amorphous Ga-Zn oxide (Ga:Zn = 2:1), O atom (bonded to 2 Ga and 2 Zn at 1.89 to 2.25 Å), defect-free, quenched sample 6; r²SCAN (remark: such values missed their lab check; a learned potential made the glass); ¹⁷O quadrupolar coupling constant C_Q: 2.76 MHz; η_Q: 0.80
amorphous phase of In-Ga-Zn-O with 2:1:1 cation stoichiometry, O atom (bonded to 2 In and 1 Ga; 2.78 Å from the defect) at an O vacancy with one H 2.3 Å away (charge -1; as H on metal; the missing O was bonded to 1 In, 1 Ga and 1 Zn; the metals nearest to the vacant site are Ga at 1.6 Å, In at 1.8 Å, Zn at 2.6 Å, Zn at 2.9 Å and Ga at 3.4 Å); HSE06 on r2SCAN geometries (remark: such values missed their lab check; a learned potential made the glass; metals trap two of the electrons, and in HSE06 such forms are almost never as stable as charge +1); ¹⁷O quadrupolar coupling constant C_Q: 4.43 MHz